First-principles data

r²SCAN on HSE06 geometries gives Tc on In's site in bixbyite In2O3 (Ia-3) (charge +3, spin 1/2, on the In site with 6 O at a mean 2.19 Å, about C2 symmetry, nucleus: In with 5 O at 2.08 to 2.20 Å, 3.48 Å from the atom with the most spin, mean of 2 alike) (remark: the isotropic part lacks core polarization) an isotropic ¹¹⁵In hyperfine coupling a of 27.5 MHz and an axial ¹¹⁵In hyperfine coupling b (A∥ = a + 2b) of 0.72 MHz.